r2SCAN on r2SCAN+rVV10 geometries predicts that an F atom (in C2F3O2; bonded to C, and to Al of the surface) of reacted CF3COOH (split into C2F3O2 (on Al) and H (on O)) on clean α-Al2O3(0001) (coverage 0.73 per nm²) (remark: other products may be lower) has a ground-state QTAIM charge of F of -0.69 e, a final-state Bader charge of F, including the core-hole charge of 0.02 e and a Bader electrons gained by the adsorbate upon core-hole creation (overestimates the charge transfer) of 0.11.